Formula & System & Theory & Remark & Result \\
\hline
clean (110) surface of RuAl & O atom (in Cl3OW; bonded to W, and to Al of the surface) of reacted WOCl4 (split into Cl3OW (on Al and Ru) and Cl (on Al and Ru)), coverage 1.00 × 10¹⁴ cm⁻² & r²SCAN ΔSCF on r²SCAN+rVV10 geometries & its lab check passed, but had no case like this; other products may be lower & O 1s core-electron binding energy (CEBE) from EF on a scale anchored to one measured line 530.26 eV \\
clean (100) surface of MgO & surface O atom (bonded to 5 Mg; level with the surface's top heavy atom; one of 16 alike) & HSE06 ΔSCF on r²SCAN+rVV10 geometries & - & O 1s binding energy (referenced to the vacuum level, calibrated to one measured line) 533.56 eV; ΔEB(O 1s) relative to the substrate line -0.14 eV \\
silylated SiO₂ (α-cristobalite, (101) face) with 2.4 –OSi(CH₃)₃ and 2.4 residual OH per nm² & O atom (in O4Ru; bonded to Ru, and to C of the surface) of reacted RuO4 (turned into CH3O4Ru (with CH3 from the slab, on Si)), coverage 0.61 × 10¹⁴ cm⁻² & r²SCAN ΔSCF on r²SCAN+rVV10 geometries & its lab check passed, but had no case like this; one of several forms of this termination; other products may be lower; less sure, as electrons probably drifted into a level that the hole pulls down & O 1s XPS binding energy referred to the vacuum level of the surface before adsorption and calibrated to a single measured peak 537.41 eV; ΔEB(O 1s) relative to the substrate line 0.15 eV; ΔBE_final(O 1s) vs. substrate peak -1.34 eV \\
(2×2)-O/Ru(0001) (0.25 ML, hcp hollow) & O atom (bonded to C; one of 3 alike) of intact adsorbed W(CO)6, coverage 0.99 × 10¹⁴ cm⁻² & r²SCAN ΔSCF on r²SCAN+rVV10 geometries & its lab check passed, but had no case like this; at best metastable, as a reacted form is lower & O 1s core-electron binding energy (CEBE) from EF on a scale anchored to one measured line 532.89 eV \\
TiN(001)/a-SiO₂/TiN(001) MIM structure with 1.7 added oxygen atoms per nm² & O atom (bonded to 2 Si at 1.62 to 1.71 Å with an angle of 96°; 2.6 Å from the defect's centre; 3.8 Å into the amorphous SiO2 from the electrode's outer plane) at interstitial O (2.0 Å into the amorphous SiO2 from the electrode's outer plane) in a stack & r²SCAN ΔSCF & atoms' shifts narrowly missed their lab check; one small model of the interface; the oxide's binding energies are probably too high & BE(O 1s) from the Fermi level after calibration against a single measured line 531.34 eV \\
hydroxylated tetragonal SrTiO3(001), SrO-ended, with 3.3 OH that bridge two Sr and 3.3 lattice OH per nm² & surface O atom (bonded to H, Ti and 2 Sr; donating an H bond to O; 1.5 Å below the surface's top heavy atom; one of 4 alike) & r²SCAN ΔSCF on r²SCAN+rVV10 geometries & its lab check passed, but had no case like this; the real surface's full reconstruction is left out; the surface is metastable, as it has a lower form & O 1s binding energy (referenced to the vacuum level, calibrated to one measured line) 533.90 eV; ΔEB(O 1s) relative to the substrate line 1.42 eV; O 1s XPS shift due to initial-state effects, measured from the substrate's own peak 0.44 eV; ΔBE_final(O 1s) vs. substrate peak 0.98 eV \\
clean (0001)-oriented α-Al₂O₃ surface & O atom (in C4H10AlO; bonded to C and Al, and to Al of the surface) of reacted AlMe2(OiPr) (split into C4H10AlO (on Al and O) and CH3 (on Al)), coverage 0.73 × 10¹⁴ cm⁻² & r²SCAN ΔSCF on r²SCAN+rVV10 geometries & its lab check passed, but had no case like this; other products may be lower & O 1s XPS binding energy referred to the vacuum level of the surface before adsorption and calibrated to a single measured peak 537.55 eV; ΔEB(O 1s) relative to the substrate line 2.21 eV; O 1s XPS shift due to initial-state effects, measured from the substrate's own peak 1.88 eV; ΔBE_final(O 1s) vs. substrate peak 0.33 eV \\
bare Rh(111) & O atom (in C6H5CoO; bonded to C, and to Rh of the surface) of the adsorbed product of the step CoCp(CO)2 → Co(C5H5)(CO)* + CO*, coverage 1.01 per nm² & PBEsol ΔSCF on r²SCAN+rVV10 geometries & its lab check passed, but had no case like this; the product may have lower forms & O 1s core-electron binding energy (CEBE) from EF on a scale anchored to one measured line 530.86 eV \\
bare amorphous InGaZnO4 & surface O atom (bonded to Ga, and to Si of the adsorbate; 0.3 Å above the adsorbate-free surface's top heavy atom) beside reacted SiH(NMe2)3 (split into C6H18N3Si (on O and Zn) and H (on Ga)), coverage 0.86 per nm² & HSE06 ΔSCF on r²SCAN+rVV10 geometries & its lab check passed, but had no case like this; one small patch, and a learned potential made the glass; other products may be lower & O 1s XPS binding energy referred to the vacuum level of the surface before adsorption and calibrated to a single measured peak 536.90 eV; ΔEB(O 1s) relative to the substrate line 0.85 eV \\
amorphous Si₃N₄ with NH₂ and NH surface densities of 4.3 and 4.3 nm⁻², respectively & O atom (in C6MoO6; bonded to C, and to Si of the surface) of reacted Mo(CO)6 (turned into C6H2MoNO6 (with NH2 from the slab, on Si)), coverage 0.86 × 10¹⁴ cm⁻² & r²SCAN ΔSCF on r²SCAN+rVV10 geometries & its lab check passed, but had no case like this; one small patch, and a learned potential made the glass; the surface is metastable, as it has a lower form; other products may be lower & O 1s XPS binding energy referred to the vacuum level of the surface before adsorption and calibrated to a single measured peak 536.56 eV \\
(2×2) phase of fcc-site O on Ir(111) at 1/4 ML coverage & O atom (bonded to N) of intact adsorbed NO, coverage 0.98 × 10¹⁴ cm⁻² & PBEsol ΔSCF on r²SCAN+rVV10 geometries & - & O 1s core-electron binding energy (CEBE) from EF on a scale anchored to one measured line 532.85 eV \\
bare monoclinic ZrO2(001) & surface O atom (bonded to 4 Zr; 2.6 Å below the surface's top heavy atom; one of 4 alike) & r²SCAN ΔSCF on r²SCAN+rVV10 geometries & its lab check passed, but had no case like this; the surface is metastable, as it has a lower form & O 1s binding energy (referenced to the vacuum level, calibrated to one measured line) 535.77 eV; ΔEB(O 1s) relative to the substrate line 0.09 eV; O 1s XPS shift due to initial-state effects, measured from the substrate's own peak 0.02 eV; ΔBE_final(O 1s) vs. substrate peak 0.07 eV \\